formula & system & theory & shortest intermolecular d(In···C) [angstrom] \\
\hline
solid In(dmap)2Cl & molecular crystal, space group P$\bar{1}$, Z = 2 in the primitive cell, hypothetical structure based on the Ga analogue & rev-vdW-DF2 & 4.31 \\